1. Al2BAs3 (space group I-4m2), neutral B vacancy, 30-atom cell, from the pure elements: SevenNet-l3i5 (machine-learned potential) formation energy 0.1 eV
2. wurtzite indium monoarsenide (space group P6$_{3}$mc, No. 186), Se$_{\mathrm{In}}$ center, 1/18 substitution: r2SCAN meta-GGA (remark: doubtful: the moment doesn't fit the electron count, so bands are partly filled on this k-mesh) total spin moment per cell 0.750 μB, largest atomic spin magnetic moment 0.206 μB
3. Nb$_{2}$Al$_{3}$ (space group Fdd2, No. 43), Zn$_{\mathrm{Al}}$ center (10-fold site), 1/18 substitution: r2SCAN meta-GGA substitutional energy 0.2 eV
4. ZrTaMo$_{2}$S$_{8}$ (space group Pmm2, No. 25), W$_{\mathrm{Mo}}$ center (site 1 of 2), 1/4 substitution: r²SCAN+D3(BJ) a-axis lattice constant 3.293 Å, unit cell dimension b 12.23 Å, lattice constant c 5.761 Å, avg. dopant–NN distance (6 neighbors) 2.417 Å, change in average atomic volume 0.100 %
5. SrAl$_{3}$Si (space group I4mm, No. 107), Ge$_{\mathrm{Si}}$ center, 1/5 substitution: DFT (PBEsol) density of states within about 0.4 eV of the Fermi energy 0.414 states/eV per atom
6. MnPdP (space group P4/nmm), (100) surface, 7.3 Å film: HSE06 hybrid DFT electron work function 4.4 eV
7. Ti$_{2}$NbSn (space group P4/mmm, No. 123), Hf$_{\mathrm{Ti}}$ center, 1/16 substitution: r²SCAN+SOC (remark: doubtful: it includes the strain energy of another functional's geometry) substitutional energy 0.3 eV
8. MgRh$_{2}$Ni (space group I$\bar{4}$m2, No. 119), N$_{\mathrm{i}}^{0}$ center, 32-atom host supercell: r2SCAN meta-GGA (remark: doubtful: the average over energy may be far from the value at the Fermi level itself, and can even change the other way) density of states within about 0.4 eV of the Fermi energy 1.009 states/eV per atom